DFT results

[r2SCAN+D3(BJ)] Ga3N2As (space group Imm2): mean density of states in a window of roughly ±0.2 eV centred on EF = 0.027 states/eV per atom
[DFT (PBEsol)] TaWMoN3 (space group R3): mean density of states in a window of roughly ±0.2 eV centred on EF = 0.478 states/eV per atom, intraband plasma frequency ωp (isotropic average) = 6.252 eV, in-plane Drude plasma frequency = 6.018 eV, c-axis Drude plasma frequency = 6.694 eV, ρ × λ (directional average) = 7.273 10⁻¹⁶ Ω m², resistivity–mean free path product in the basal plane = 7.701 10⁻¹⁶ Ω m²
[PBEsol+SOC] TaTiS2Te2, 2D sheet, fixed HfTaS2Te2 cell: mean density of states in a window of roughly ±0.2 eV centred on EF = 0.627 states/eV per atom
[rSCAN] SnPbSi2Ge4 (space group Fmm2), -4.5% biaxial strain in the (001) plane, other dimensions held: mean density of states in a window of roughly ±0.2 eV centred on EF = 0.024 states/eV per atom
[DFT (PBE)] TiNbRu2 (space group P4/mmm), on the lattice of TiMoRu2: mean density of states in a window of roughly ±0.2 eV centred on EF = 0.846 states/eV per atom, ⟨vF⟩ = 3.921 10⁵ m/s
[DFT (PBEsol)] Cd2Mg (space group C2/m), +1% (001) biaxial strain: mean density of states in a window of roughly ±0.2 eV centred on EF = 0.289 states/eV per atom, strain energy per atom = 0.901 meV/atom, direction-averaged in-plane stress σip (positive for tension) = 0.813 GPa
[WC] AgCo3 (space group Imm2), under +4.5% shear between [001] and [010]: mean density of states in a window of roughly ±0.2 eV centred on EF = 0.876 states/eV per atom, spin polarization near the Fermi level = -61.90 %, largest on-site spin moment = 1.708 Bohr magnetons
[r2SCAN meta-GGA] PtWTa2Si4 (space group Pm): mean density of states in a window of roughly ±0.2 eV centred on EF = 0.539 states/eV per atom
[DFT (PBE)] PtCo6Mn (space group P4/mmm), +1.5% (100) biaxial strain, out-of-plane dimension fixed (remark: doubtful: the average over energy may be far from the value at the Fermi level itself, and can even change the other way): mean density of states in a window of roughly ±0.2 eV centred on EF = 1.512 states/eV per atom, spin polarization near the Fermi level = -26.90 %
[DFT (PBEsol)] SnVTiS6, 2D sheet, biaxial strain ε∥ = +2%: mean density of states in a window of roughly ±0.2 eV centred on EF = 0.402 states/eV per atom, spin polarization near the Fermi level = 59.49 %, largest on-site spin moment = 0.697 Bohr magnetons, strain energy per atom = 5.885 meV/atom, avg. in-plane σ2D (tension > 0) = 1.309 N/m
[WC] Cu3Rh (space group Cmme): mean density of states in a window of roughly ±0.2 eV centred on EF = 0.710 states/eV per atom
[DFT (PBEsol)] zinc-blende GaBi (space group F-43m), -0.5% uniaxial strain along [110]: mean density of states in a window of roughly ±0.2 eV centred on EF = 0.095 states/eV per atom, strain energy per atom = 0.148 meV/atom, uniaxial tensile stress (negative in compression) = -0.269 GPa
[WC] MnCuP (space group P4/nmm), uniaxially strained by -1.2% along [100]: mean density of states in a window of roughly ±0.2 eV centred on EF = 0.277 states/eV per atom, largest on-site spin moment = 2.985 Bohr magnetons
[DFT (PBEsol)] germanium, 2D sheet: mean density of states in a window of roughly ±0.2 eV centred on EF = 0.124 states/eV per atom
[r2SCAN meta-GGA] Si3GeSn2 (space group Imm2), -1% (001) biaxial strain (remark: doubtful): mean density of states in a window of roughly ±0.2 eV centred on EF = 0.042 states/eV per atom
[TPSS] Ti2NbHfSi4 (space group Pmm2), under an applied pressure of 12 GPa: mean density of states in a window of roughly ±0.2 eV centred on EF = 0.540 states/eV per atom